gaseous Ru(acac)3, name: tris(acetylacetonato)ruthenium
functional: ωB97X-D3(BJ)
Hirshfeld charge on the Ru atom: 0.57 e
least positive Hirshfeld charge on one acetylacetonato ligand: -0.20 e
most positive Hirshfeld charge on one acetylacetonato ligand: -0.18 e
Hirshfeld spin population on the Ru atom: 0.82
lowest Hirshfeld spin population on one acetylacetonato ligand: 0.04
highest Hirshfeld spin population on one acetylacetonato ligand: 0.07

InAl$_7$N$_8$ (space group Cm), Ru interstitial defect, an ordered alloy
functional: DD-RSH-CAM
remark: a lower state may be missing; this method missed its lab check on levels
emission width at 300 K (hole capture at charge +1): 0.70 eV